DFT results

* 4H-SiC (P63mc), F on C's site next to a vacancy of Si, 4H polytype, charge +2, spin 3/2, on the hexagonal site of Si and the quasi-cubic site of C, about Cs symmetry, nucleus: C with 4 Si at 1.87 to 1.90 Å, 2.91 Å from the atom with the most spin, mean of 2 alike: r2SCAN on HSE06 geometries (remark: a state with opposed spins is lower; not HSE06's ground state; in a test radical the isotropic part was over 25% off the all-electron value) ¹³C isotropic hyperfine parameter a<sub>iso</sub> 7.39 MHz, ¹³C anisotropic hyperfine parameter b (A∥ = a + 2b) 1.75 MHz